G0W0@ωB97X-D3(BJ)//ωB97X-D3(BJ) run on gaseous InHMeCl, name: chlorohydrido(methyl)indium (remark: not checked against measurements) finished: vertical ionization energy from occupied level 2 (counted from the HOMO, degenerate levels as one) = 11.1 eV, vertical ionization energy from occupied level 3 (counted from the HOMO, degenerate levels as one) = 11.2 eV, vertical ionization energy from occupied level 4 (counted from the HOMO, degenerate levels as one) = 11.6 eV, vertical ionization energy from occupied level 5 (counted from the HOMO, degenerate levels as one) = 14.4 eV, vertical ionization energy from occupied level 6 (counted from the HOMO, degenerate levels as one) = 14.5 eV, vertical ionization energy from occupied level 7 (counted from the HOMO, degenerate levels as one) = 22.3 eV
G0W0@ωB97X-D3(BJ)//ωB97X-D3(BJ) run on gaseous ZnEt2(SMe2), name: (dimethyl sulfide)diethylzinc (remark: not checked against measurements) finished: vertical ionization energy from occupied level 2 (counted from the HOMO, degenerate levels as one) = 8.8 eV, vertical ionization energy from occupied level 3 (counted from the HOMO, degenerate levels as one) = 10.6 eV, vertical ionization energy from occupied level 4 (counted from the HOMO, degenerate levels as one) = 11.7 eV, vertical ionization energy from occupied level 5 (counted from the HOMO, degenerate levels as one) = 11.8 eV, vertical ionization energy from occupied level 6 (counted from the HOMO, degenerate levels as one) = 12.0 eV, vertical ionization energy from occupied level 7 (counted from the HOMO, degenerate levels as one) = 12.1 eV
G0W0@ωB97X-D3(BJ)//ωB97X-D3(BJ) run on gaseous GaMe2(CH2tBu), name: dimethyl(neopentyl)gallium (remark: not checked against measurements) finished: vertical ionization energy from occupied level 2 (counted from the HOMO, degenerate levels as one) = 9.7 eV, vertical ionization energy from occupied level 3 (counted from the HOMO, degenerate levels as one) = 11.4 eV, vertical ionization energy from occupied level 4 (counted from the HOMO, degenerate levels as one) = 11.9 eV, vertical ionization energy from occupied level 5 (counted from the HOMO, degenerate levels as one) = 12.9 eV, vertical ionization energy from occupied level 6 (counted from the HOMO, degenerate levels as one) = 13.2 eV, vertical ionization energy from occupied level 7 (counted from the HOMO, degenerate levels as one) = 13.6 eV
G0W0@ωB97X-D3(BJ)//ωB97X-D3(BJ) run on gaseous Zn(NCO)2, name: bis(isocyanato)zinc (remark: not checked against measurements) finished: vertical ionization energy from occupied level 2 (counted from the HOMO, degenerate levels as one) = 11.6 eV, vertical ionization energy from occupied level 3 (counted from the HOMO, degenerate levels as one) = 15.8 eV, vertical ionization energy from occupied level 4 (counted from the HOMO, degenerate levels as one) = 15.8 eV, vertical ionization energy from occupied level 5 (counted from the HOMO, degenerate levels as one) = 15.9 eV, vertical ionization energy from occupied level 6 (counted from the HOMO, degenerate levels as one) = 15.9 eV, vertical ionization energy from occupied level 7 (counted from the HOMO, degenerate levels as one) = 16.5 eV
G0W0@ωB97X-D3(BJ)//ωB97X-D3(BJ) run on gaseous AlH2(nPr), name: dihydrido(propyl)aluminium (remark: not checked against measurements) finished: vertical ionization energy from occupied level 2 (counted from the HOMO, degenerate levels as one) = 11.1 eV, vertical ionization energy from occupied level 3 (counted from the HOMO, degenerate levels as one) = 12.3 eV, vertical ionization energy from occupied level 4 (counted from the HOMO, degenerate levels as one) = 12.3 eV, vertical ionization energy from occupied level 5 (counted from the HOMO, degenerate levels as one) = 13.1 eV, vertical ionization energy from occupied level 6 (counted from the HOMO, degenerate levels as one) = 13.9 eV, vertical ionization energy from occupied level 7 (counted from the HOMO, degenerate levels as one) = 14.1 eV
G0W0@ωB97X-D3(BJ)//ωB97X-D3(BJ) run on gaseous SnH2(py), name: dihydrido(pyridine)tin (remark: not checked against measurements) finished: vertical ionization energy from occupied level 2 (counted from the HOMO, degenerate levels as one) = 9.6 eV, vertical ionization energy from occupied level 3 (counted from the HOMO, degenerate levels as one) = 10.5 eV, vertical ionization energy from occupied level 4 (counted from the HOMO, degenerate levels as one) = 11.4 eV, vertical ionization energy from occupied level 5 (counted from the HOMO, degenerate levels as one) = 11.5 eV, vertical ionization energy from occupied level 6 (counted from the HOMO, degenerate levels as one) = 13.9 eV, vertical ionization energy from occupied level 7 (counted from the HOMO, degenerate levels as one) = 14.1 eV
G0W0@ωB97X-D3(BJ)//ωB97X-D3(BJ) run on gaseous AlMe3(NMe3), name: trimethyl(trimethylamine)aluminium (remark: not checked against measurements) finished: vertical ionization energy from occupied level 2 (counted from the HOMO, degenerate levels as one) = 10.6 eV, vertical ionization energy from occupied level 3 (counted from the HOMO, degenerate levels as one) = 12.7 eV, vertical ionization energy from occupied level 4 (counted from the HOMO, degenerate levels as one) = 13.1 eV, vertical ionization energy from occupied level 5 (counted from the HOMO, degenerate levels as one) = 13.9 eV, vertical ionization energy from occupied level 6 (counted from the HOMO, degenerate levels as one) = 14.2 eV, vertical ionization energy from occupied level 7 (counted from the HOMO, degenerate levels as one) = 15.1 eV